DFT results

Ba1 Gd2 Ni1 O5 (space group Immm); r2SCAN+U; maximum atomic magnetic moment μ_max: 6.86 μB; magnetization: 0.00 T; energy change from FM to the most stable non-FM ordering: -22 meV per magnetic atom
F1 O1 Ti1 (space group P42/m); r²SCAN; D_calc: 4.02 g/cc; formation energy ΔE_cp relative to the most competing phases: 23 meV atom⁻¹; cohesive energy per atom: 6.14 eV atom⁻¹; vs experimental value: F1 O1 Ti1 (rutile, P42/mnm): density = 4.22 g/cm³ (X-ray density, X-ray cell)
hexagonal K3Bi (space group P63/mmc); optB86b-vdW; net magnetization: 0.0 μB/atom
O56 P16 V1 W7 (space group P-1); r2SCAN+U; elastic shear modulus: 46 GPa; modulus of elasticity in tension: 110 GPa
Bi2 Ca1 O9 Ta2 (space group Cmc21), against: CdTe; G0W0@r2SCAN; one-shot GW band gap: 4.68 eV
ScMnGe (space group P-62m); r²SCAN; atomic volume: 17 Å³/atom
Mo3 Si3 W2 (space group Ibam); r²SCAN; lowest E_f (antisite pair): -0.04 eV
As1 In1 Te1 Zn1 (space group R3m), start: r²SCAN; GW (G0W0@r2SCAN); calculated VBM–CBM gap: 1.1 eV
Ag1 Hg1 O4 P1 (space group Fdd2), thallium substituting for mercury; the study of a defect in HSE06 (with r2SCAN's lattice and size correction); HSE06 donor ionization energy: 0.85 eV; defect acceptor charge transition level (CTL) relative to E_V from the HSE06 hybrid functional: 1.14 eV; distance of the deepest charge transition level from the closer band edge, calculated with HSE06: 0.85 eV
Ag3 Ca3 Zn8 (012) surface (space group Immm); r2SCAN+rVV10; surface energy per unit area: 1.1 J m-2
Ge9 Pd25 (10-10) surface (space group P-3); RPBE; RPBE adsorption energy of H: -0.30 eV; RPBE E_ad(OH): 0.22 eV; DFT-RPBE adsorption energy of atomic hydrogen minus that of OH: -0.52 eV
Hf3 N1 Zn1 (space group Cmcm), hydrogen interstitial; r²SCAN; E_b of one added H atom: 0.61 eV; volume change on inserting one H atom: 0.9 Å3; change in total magnetic moment of the cell on adding one H atom: 0.00 μB
Ga8 Ir3 Lu3 (001) surface (space group Immm); r²SCAN; work function φ: 4.2 eV
Ca3 Cu2 Ni1 (space group Pnma); r²SCAN; D_calc: 3.62 g/cc; formation energy ΔE_cp relative to the most competing phases: 24 meV atom⁻¹; cohesive energy per atom: 3.20 eV atom⁻¹; electronic density of states at the Fermi level N(E_F): 0.54 per eV per atom
Cd1 In1 Li1 Se3 (space group Cm); HSE06; calculated VBM–CBM gap: 2.0 eV
O8 Ta3 V1 (space group Cm); r²SCAN; atomic volume: 13 Å³/atom
La1 O6 Sb1 Zr1 (11-22) surface (space group P312); r²SCAN (remark: about 0.5 eV more on a face of like energy); depth of the conduction band minimum below the vacuum level in semilocal DFT: 2.91 eV; ionization potential (semilocal DFT): 6.89 eV
K1 Pd4 Se2 (space group Cmmm); r²SCAN; formation enthalpy: -0.5 eV atom⁻¹
Pb2Lu2O7 (space group Fd-3m); HSE06; formation enthalpy: -2.1 eV atom⁻¹
O5 Sc1 Ti2 (11-2) surface (space group C2/c); r²SCAN; work function φ: 3.9 eV
Y16Mo15O48Te (space group P-1); HSE06; D_calc: 6.37 g/cc
Pd1 Rh2 Se4 (space group Fd-3m); HSE06; calculated VBM–CBM gap: 0.0 eV
Hf2Zr2Al3 (space group P6/mmm); r²SCAN; elastic shear modulus: 88 GPa; modulus of elasticity in tension: 211 GPa
KSrNb2O6 (space group P4/mmm); r²SCAN; D_calc: 5.24 g/cc; formation energy ΔE_cp relative to the most competing phases: -17 meV atom⁻¹; cohesive energy per atom: 6.24 eV atom⁻¹; electronic density of states at the Fermi level N(E_F): 0.18 per eV per atom